Calculated properties

Task: estimate the HSE06 result for K4UO2(CO3)3 (C2/c).
Answer: net moment 0.00 μB per atom

Task: estimate the r2SCAN+U result for NiO6SiY2 (C2/m).
Answer: volume 10.3 Å³ per atom

Q: What does r2SCAN give for N5Sc4Y (P6_3/mmc)?
A: The calculated least direct gap is 1.22 eV.

Q: What does r2SCAN give for Nb6C (P-1)?
A: The volume is 16.5 Å³ per atom.

Q: What does r2SCAN give for CuGaMn6N2 (Amm2)?
A: The bulk modulus is 99 GPa.

Measurements on FeTe2 (Pnnm) find a density of 8.067 g/cm³ (frohbergite, calculated from X-ray cell) and a cohesive energy of 3.02 eV per atom (atomization enthalpy at 298 K, from formation enthalpy).
Task: estimate the r2SCAN result for marcasite FeTe2 (Pnnm).
Answer: density 8.12 g/cm³, energy above competing phases 25 meV/atom and cohesive energy 3.13 eV/atom

Q: What does r2SCAN+rVV10 give for BiPd2S6Zr (P-1)?
A: The calculated least direct gap is 0.29 eV.

Q: What does r2SCAN+DMFT at 600 K with a fixed double counting give for C5Fe2SbTi5 (P4/mmm) (double counting: fixed, bands: r2scan, kelvin: 600)?
A: The magnetic ions' share of the states at the poorer edge of the gap by DMFT, taken as 0 if there is no gap or a wide band sets it is 0.00 %.

Q: What does r2SCAN give for CaGa2Mg2N4 (Cm)?
A: The net moment is 0.00 μB per atom.

Q: What does r2SCAN give for B2O6SrZr (P-31c)?
A: The energy of formation is -3.17 eV per atom.

Task: estimate the r2SCAN result for the (170) surface plane of FeSi2Y (Cmcm).
Answer: surface energy 1.37 J/m²

Task: estimate the r2SCANh result for LiRhS2 (R-3m).
Answer: energy of formation -0.99 eV per atom

Q: What does r2SCAN+rVV10 give for Cu4SnTe4 (C2/m)?
A: The energy of formation is -0.11 eV per atom.

Q: What does HSE06 give for Wadsley–Roth Nb9O25V?
A: The calculated least direct gap is 3.73 eV.

As measured, Al2MgO4 (Fd-3m) has a shear modulus of 108 GPa and a Young's modulus of 238 GPa (ceramic).
Task: estimate the r2SCAN result for Al2MgO4 (I-42d).
Answer: shear modulus 58 GPa and Young's modulus 153 GPa

Q: What does r2SCAN give for the (012) surface plane of MnN2Ti4 (Cmcm)?
A: The surface energy is 2.16 J/m².